Computed values

With r2SCAN+rVV10, we obtain for a Ga atom (in CH3Ga; bonded to C, and to 2 N of the surface) of reacted GaMe3 (split into CH3Ga (on N) and 2 × CH3 (on Si)) on adsorbate-free β-Si₃N₄(10-10) (surface coverage 0.76 nm⁻²) (remark: other products may be lower) a Ga–C bond length of 1.92 Å, a d(Ga–N_surf) of 1.89 Å and a vertical position with respect to the top non-H surface atom prior to adsorption of 1.2 Å. Calculations on a Ga atom (in C2H5Ga; bonded to C, and to 3 O of the surface) of the adsorbed product of the step O-H* + O-GaEt2* → (O)2GaEt* + C2H6 (earlier: GaEt3 binds at O-H and loses Et as C2H6) on α-Al₂O₃ (0001) (hydroxylated, bridging OH: 15.3 nm⁻²) (surface coverage 0.73 nm⁻²) with r2SCAN+rVV10 (remark: the product may have lower forms) yield a Ga–C bond length of 1.96 Å, a closest Ga–O contact distance to the surface of 1.79 Å, a longest adsorbate–surface Ga–O bond of 2.04 Å and a vertical position with respect to the top non-H surface atom prior to adsorption of 0.8 Å.